First-principles data

compound, space group, case, functional, remark, result
Mg2Co3Si, P63/mmc, (11-22) surface, r2SCAN, -, specific surface energy 1.8 J m-2
low-temperature trivanadium pentoxide, -, (0 0 1) facet, r2SCAN+U, with the H2O split, cation-site H2O adsorption energy -1.57 eV; ΔΔE_ads(CO − H2O) at a metal/metalloid ion site 0.82 eV
Ho3PbN, Pm-3m, -, r2SCAN, -, formation energy from the elements -1.1 eV atom⁻¹
SnGa4Sb2Se, I-42m, -, HSE06, -, theoretical Eg 0.6 eV
ZnLuCsSe3, Cmcm, (1 5 0) facet, r2SCAN+rVV10, -, specific surface energy 0.4 J m-2
ZnHgAsBr, Pmma, -, r2SCAN, -, volumetric mass density 6.14 g/cc; energy above the convex hull of competing phases 0 meV per atom; energy of cohesion 2.00 eV atom⁻¹
Cu3AsTe4, I-42m, neutral Cu monovacancy (V(Cu)), r2SCAN, -, change in total cell magnetization due to one vacancy 0.00 μ_B
GeSiTe3, P21/c, -, r2SCAN+rVV10, -, volumetric mass density 4.82 g/cc; energy above the convex hull of competing phases 86 meV per atom; energy of cohesion 3.27 eV atom⁻¹
Ti2Hf2N3, C2/m, -, r2SCAN, -, formation energy from the elements -1.7 eV atom⁻¹
moganite-type aluminum phosphate, -, Pd at an interstitial site (Pd(i)), "r2SCAN, against HSE06's band edges", -, donor transition level below the conduction band minimum 3.84 eV; acceptor level above the VBM 6.41 eV; deepest defect level measured from the nearest band edge 3.84 eV
silver(III) oxide, Fdd2, "neutral Ag monovacancy (V(Ag)), under silver-rich conditions", r2SCAN, -, energy of formation 3.0 eV
Al4SnO7, C2/c, -, r2SCAN+rVV10, -, compression modulus 120 GPa
Zn2HfO4, C2/m, interstitial Ga, "r2SCAN, against HSE06's band edges", -, donor transition level below the conduction band minimum 0.40 eV; acceptor level above the VBM 4.15 eV
Mg4TeSe2S, P-4m2, P on the Se site (P(Se)), "the study of a defect (r2SCAN+rVV10, against HSE06's band edges, with one trapped carrier's self-interaction removed)", -, "formation energy of the defect with the Fermi level at mid-gap, under growth conditions that favour it 0.82 eV"
CaSiP2, P41212, Pd on the Si site (Pd(Si)), "the study of a defect (r2SCAN, against HSE06's band edges)", -, "formation energy of the defect with the Fermi level at mid-gap, under growth conditions that favour it 2.77 eV"
GeICl3, P21/m, -, r2SCAN+rVV10, -, mean atomic volume 34 A^3/atom
CuSm2CsSe4, Cmcm, "gap: HSE06, wavelength: 589, thickness: 500", r2SCAN, 4f levels left out, theoretical Kane parameter Ep for the transition across the lowest direct bandgap 0.00 eV
titanium trifluoride, C2/c, -, r2SCAN+U, -, largest atomic magnetic moment 0.72 μ_B; saturation magnetization 0.21 T; FM stabilisation energy against the most favourable competing order 3 meV per magnetic atom
Y2InSn3, Cmmm, (151) surface, r2SCAN, -, specific surface energy 0.7 J m-2
KNaSmNbO5, P4/nmm, -, HSE06, 4f levels left out, theoretical minimum direct band gap 4.96 eV
VPaB4, Pbam, -, r2SCAN, -, theoretical Eg 0.0 eV
GdO, Fm-3m, (100) surface, r2SCAN, -, workfunction 2.8 eV
CsSb2F7, C2/c, (1 1 -1) facet, r2SCAN, -, specific surface energy 0.1 J m-2
Pd3AgS4, P42/m, -, r2SCAN, -, volumetric mass density 6.30 g/cc; energy above the convex hull of competing phases 23 meV per atom; energy of cohesion 3.73 eV atom⁻¹; DOS(EF) 0.27 per eV per atom